DFT results

According to PBE, the Sc-In-Ga compound Sc4InGa [P-6m2] has a B0 of 69 GPa.
According to MACE-MPA-0 (machine-learned potential), Hf4TiSnSiGeO16 [Pmmm] has a B0 of 200 GPa.
According to PBE, In3Ga2P2As3 [R3m] has a B0 of 56 GPa.
At the r2SCAN level, tantalum niobium carbide (TaNb3C4) [Pm-3m] shows a B0 of 319 GPa.